{"compound": "single Ru adatom on a 1-ML pseudomorphic Pd overlayer on Cu(111)", "method": "r2SCAN+rVV10", "remark": "not checked against measurements; a lower site may have been missed; the adatom is metastable, as it's lower once it enters or rearranges the surface; it may sink or react before it hops; the adatom is partly embedded, or the surface buckles under it; the added element's arrangement is assumed", "barrier for exchange with a surface atom [eV]": 0.508}
{"compound": "a single W adatom on Ru(0001) with Ag in a quarter of its top layer", "method": "r2SCAN+rVV10", "remark": "not checked against measurements; the program warned about an electronic state; the slab's magnetism may be an artefact; the added element's arrangement is assumed", "barrier for exchange with a surface atom [eV]": 2.299}